At the r2SCAN+rVV10 level, the (110) surface of wolframite-type MgMoO4 in P2/c (7.2 Å film) shows a surface formation energy of 1.0 J/m^2.
At the r2SCAN meta-GGA level, the (10-11) surface plane of SrRu2O6 in P-31m, no. 162 (10.2 Å slab) shows a surface formation energy of 0.6 J/m^2.
According to HSEsol, the (100) surface plane of LaGa3Al in I4mm, no. 107 (9.0 Å slab) (remark: doubtful: it includes the strain energy of another functional's geometry) has a surface formation energy of 0.8 J/m^2.
According to DFT (PBEsol), the (001) surface of ErTiSi in P4/nmm (7.5 Å film) has a surface formation energy of 0.7 J/m^2.
At the PET-OMat-S (machine-learned potential) level, the (100) surface of YScCr2O8 in I-4m2 (6.9 Å film) shows a surface formation energy of 0.4 J/m^2.
According to HSE06 hybrid DFT, the (110) surface of Si2CGe in Fmm2 (9.7 Å film) (remark: doubtful: it includes the strain energy of another functional's geometry) has a surface formation energy of 1.2 J/m^2.
At the r2SCAN+SOC level, the (11-20) surface of Hf2S in P-3m1 (6.8 Å film) (remark: doubtful: it includes the strain energy of another functional's geometry) shows a surface formation energy of 1.9 J/m^2.
At the r2SCAN meta-GGA level, the (110) surface plane of TiRh5Ga4 in P4/mmm, no. 123 (8.3 Å slab) shows a surface formation energy of 1.6 J/m^2.
According to DFT (PBEsol), the (101) surface plane of Ti5Co3Al2 in P4/mmm, no. 123 (11.3 Å slab) has a surface formation energy of 2.4 J/m^2.
At the DFT (PBEsol) level, the (001) surface plane of SnSeTe in Pnma, no. 62 (8.8 Å slab) shows a surface formation energy of 0.2 J/m^2.
According to r2SCAN meta-GGA, the (110) surface plane of RhNiZn2 in Fm-3m, no. 225 (6.2 Å slab) has a surface formation energy of 1.8 J/m^2.
According to EAM (force field), the (110) surface of B2 ZrCo in Pm-3m (11.1 Å film) (remark: not the ground state) has a surface formation energy of 2.0 J/m^2.